r²SCAN gives an O atom (bonded to 1 In, 1 Ga and 2 Zn; 2.92 Å from the defect) at an O vacancy (charge 0; the missing O was bonded to 3 In and 1 Zn; nearest metals In at 1.5 Å, In at 2.0 Å, In at 2.4 Å, Zn at 2.5 Å and Zn at 3.1 Å) in amorphous InGaZnO4 (remark: not checked against measurements; a learned potential made the glass; with the core hole its sign may differ) an initial-state O 1s core-level binding energy shift relative to the O average in the defect-free film of 0.44 eV and an initial-state contribution to the O 1s binding energy shift, referenced to the same atom with no defect present of 0.23 eV.